First-principles data

According to ωB97X-D3(BJ), gaseous BCl3(PMe3)⁻ (doublet, in loosely held pieces, anion of: trichloro(trimethylphosphine)boron) (remark: the ion is at best metastable) has a charge on the B atom from Hirshfeld population analysis (HPA) of -0.11 e, a min. signed Hirshfeld charge on one Cl atom of -0.28 e, a highest Hirshfeld charge on any Cl atom of -0.25 e, an integrated spin density on the B atom (Hirshfeld partitioning) of 0.65 and a Hirshfeld spin population ρ_spin of each Cl of 0.11.
According to ωB97X-D3(BJ), gaseous B(allyl)Me2 (name: (allyl)dimethylborane) has a charge on the B atom from Hirshfeld population analysis (HPA) of 0.20 e, a Hirshfeld partial charge on the allyl moiety of -0.08 e and a stockholder (Hirshfeld) charge on each methyl ligand of -0.06 e.
According to ωB97X-D3(BJ), gaseous BMe3(PH3)⁺ (doublet, cation of: trimethyl(phosphine)boron) has a charge on the B atom from Hirshfeld population analysis (HPA) of 0.11 e, a least positive q_Hirshfeld on one Me ligand of 0.02 e, a highest signed partial charge on one Me ligand (Hirshfeld partitioning) of 0.28 e, a Hirshfeld charge on PH3 of 0.57 e, an integrated spin density on the B atom (Hirshfeld partitioning) of 0.16 and a lowest net spin Nα − Nβ on one Me ligand (Hirshfeld partitioning) of 0.07.
According to ωB97X-D3(BJ), gaseous B(SH)2⁻ (singlet, anion of: bis(sulfanyl)boron) has a charge on the B atom from Hirshfeld population analysis (HPA) of -0.41 e and a net charge on each mercapto group from Hirshfeld population analysis of -0.29 e.
According to ωB97X-D3(BJ), gaseous BH2(NCO)⁺ (doublet, cation of: (isocyanato)borane) has a charge on the B atom from Hirshfeld population analysis (HPA) of 0.38 e, a Hirshfeld charge q(H) per atom of 0.09 e, a Hirshfeld charge on the isocyanato ligand of 0.44 e, an integrated spin density on the B atom (Hirshfeld partitioning) of 0.12, a Hirshfeld spin population ρ_spin of each H of 0.15 and a Hirshfeld spin population on the isocyanato ligand of 0.59.
According to ωB97X-D3(BJ), gaseous BMe(AsH3)⁻ (doublet, anion of: (arsine)(methyl)boron) (remark: the ion is at best metastable) has a charge on the B atom from Hirshfeld population analysis (HPA) of -0.35 e, a net Hirshfeld charge on the Me ligand of -0.24 e, a Hirshfeld charge on the arsine ligand of -0.40 e, an integrated spin density on the B atom (Hirshfeld partitioning) of 0.43, a CH3 spin population (Hirshfeld) of 0.09 and a Hirshfeld spin population on the arsine ligand of 0.47.
At the ωB97X-D3(BJ) level, gaseous BH(OMe) (name: hydrido(methoxo)boron) shows a charge on the B atom from Hirshfeld population analysis (HPA) of 0.10 e, a Hirshfeld net atomic charge of the lone H substituent at the central B of -0.05 e, a Hirshfeld (stockholder) charge of coordinated methoxide of -0.05 e, an integrated spin density on the B atom (Hirshfeld partitioning) of 0.77, a net Hirshfeld spin population at the lone H ligand of the central B of 0.09 and a Hirshfeld spin density on the methoxy group of 0.14.
According to ωB97X-D3(BJ), gaseous BF3(OH2)⁺ (doublet, in loosely held pieces, cation of: aquatrifluoroboron) has a charge on the B atom from Hirshfeld population analysis (HPA) of 0.50 e, a min. signed Hirshfeld charge on one F atom of -0.08 e, a highest Hirshfeld charge on any F atom of -0.07 e, an integrated spin density on the B atom (Hirshfeld partitioning) of 0.00 and a Hirshfeld spin population ρ_spin of each F of 0.00.
At the ωB97X-D3(BJ) level, gaseous BBr3(py)⁻ (doublet, anion of: tribromo(pyridine)boron) shows a charge on the B atom from Hirshfeld population analysis (HPA) of 0.07 e, a min. signed Hirshfeld charge on one Br atom of -0.24 e, a highest Hirshfeld charge on any Br atom of -0.20 e, a Hirshfeld charge on the pyridine ligand of -0.39 e, an integrated spin density on the B atom (Hirshfeld partitioning) of 0.02 and a lowest spin population on an individual bromine atom from Hirshfeld analysis of 0.00.
According to ωB97X-D3(BJ), gaseous BBr2 (name: boron dibromide) has a charge on the B atom from Hirshfeld population analysis (HPA) of 0.04 e, a Hirshfeld charge q(Br) per atom of -0.02 e, an integrated spin density on the B atom (Hirshfeld partitioning) of 0.72 and a Hirshfeld spin population ρ_spin of each Br of 0.14.
At the ωB97X-D3(BJ) level, gaseous BH2(PH3) (name: dihydrido(phosphine)boron) shows a charge on the B atom from Hirshfeld population analysis (HPA) of -0.14 e, a Hirshfeld charge q per single-atom H ligand on the central B of -0.07 e, a Hirshfeld charge on PH3 of 0.28 e, an integrated spin density on the B atom (Hirshfeld partitioning) of 0.57, a Hirshfeld Nα − Nβ for each terminal H on the central B of 0.04 and a Hirshfeld spin population on the PH₃ ligand of 0.36.
At the ωB97X-D3(BJ) level, gaseous BCl2(OMe)⁻ (doublet, anion of: dichloro(methoxy)borane) (remark: the ion is at best metastable) shows a charge on the B atom from Hirshfeld population analysis (HPA) of -0.07 e, a Hirshfeld charge q(Cl) per atom of -0.31 e, a Hirshfeld (stockholder) charge of coordinated methoxide of -0.30 e, an integrated spin density on the B atom (Hirshfeld partitioning) of 0.69, a Hirshfeld spin population ρ_spin of each Cl of 0.11 and a Hirshfeld spin density on the methoxy group of 0.09.
At the ωB97X-D3(BJ) level, gaseous B(CH2Ph)Cl2⁻ (doublet, anion of: (benzyl)dichloroborane) shows a charge on the B atom from Hirshfeld population analysis (HPA) of -0.11 e, a Hirshfeld charge on the benzyl ligand of -0.37 e, a Hirshfeld charge q(Cl) per atom of -0.26 e, an integrated spin density on the B atom (Hirshfeld partitioning) of 0.65, a Hirshfeld spin population on the benzyl ligand of 0.14 and a Hirshfeld spin population ρ_spin of each Cl of 0.11.
According to ωB97X-D3(BJ), gaseous B(OH)3⁺ (doublet, cation of: trihydroxyborane) has a charge on the B atom from Hirshfeld population analysis (HPA) of 0.46 e, a lowest Hirshfeld charge on a single hydroxo ligand of 0.07 e, a maximum Hirshfeld charge among the hydroxo ligands of 0.26 e, an integrated spin density on the B atom (Hirshfeld partitioning) of 0.01, a lowest Hirshfeld fragment spin population of a hydroxo (OH) ligand of 0.00 and a maximum integrated Hirshfeld spin density on one hydroxyl ligand of 0.53.
At the ωB97X-D3(BJ) level, gaseous BH(OEt)⁻ (singlet, anion of: ethoxohydridoboron) shows a charge on the B atom from Hirshfeld population analysis (HPA) of -0.46 e, a Hirshfeld net atomic charge of the lone H substituent at the central B of -0.16 e and an ethoxide ligand charge (Hirshfeld) of -0.38 e.
According to ωB97X-D3(BJ), gaseous BOI (name: iodooxoboron) has a charge on the B atom from Hirshfeld population analysis (HPA) of 0.24 e, a charge on the O atom from Hirshfeld population analysis (HPA) of -0.35 e and a charge on the I atom from Hirshfeld population analysis (HPA) of 0.11 e.
According to ωB97X-D3(BJ), gaseous BCl2(NCO)⁻ (doublet, anion of: dichloro(isocyanato)borane) has a charge on the B atom from Hirshfeld population analysis (HPA) of -0.05 e, a Hirshfeld charge q(Cl) per atom of -0.27 e, a Hirshfeld charge on the isocyanato ligand of -0.41 e, an integrated spin density on the B atom (Hirshfeld partitioning) of 0.62, a Hirshfeld spin population ρ_spin of each Cl of 0.10 and a Hirshfeld spin population on the isocyanato ligand of 0.17.
According to ωB97X-D3(BJ), gaseous BH2(NMe2) (name: (dimethylamino)borane) has a charge on the B atom from Hirshfeld population analysis (HPA) of 0.11 e, a Hirshfeld charge q per single-atom H ligand on the central B of -0.07 e and a Hirshfeld group charge q(NMe₂) of 0.02 e.
According to ωB97X-D3(BJ), gaseous BBr3(PMe3) (name: tribromo(trimethylphosphine)boron) has a charge on the B atom from Hirshfeld population analysis (HPA) of -0.04 e, a Hirshfeld charge q(Br) per atom of -0.14 e and a Hirshfeld charge on the trimethylphosphine ligand of 0.47 e.
At the ωB97X-D3(BJ) level, gaseous BFCl⁻ (singlet, anion of: chlorofluoroboron) shows a charge on the B atom from Hirshfeld population analysis (HPA) of -0.32 e, a charge on the F atom from Hirshfeld population analysis (HPA) of -0.23 e and a charge on the Cl atom from Hirshfeld population analysis (HPA) of -0.45 e.
At the ωB97X-D3(BJ) level, gaseous B(OH)3 (name: trihydroxyborane) shows a charge on the B atom from Hirshfeld population analysis (HPA) of 0.31 e and a Hirshfeld group charge of each hydroxido ligand of -0.10 e.
According to ωB97X-D3(BJ), gaseous B(SiH3)Cl2⁺ (doublet, cation of: dichloro(silyl)borane) has a charge on the B atom from Hirshfeld population analysis (HPA) of 0.21 e, a q_Hirshfeld(SiH3) of 0.45 e, a Hirshfeld charge q(Cl) per atom of 0.17 e, an integrated spin density on the B atom (Hirshfeld partitioning) of 0.28, an integrated Hirshfeld spin density on the silyl group of 0.40 and a Hirshfeld spin population ρ_spin of each Cl of 0.16.